First-principles data

intermetallic YScInAl (No. 216), Al$_{Y}$ (q = 0), 32-atom cell; rev-vdW-DF2; density of states within about 0.4 eV of the Fermi level: 0.623 states/eV per atom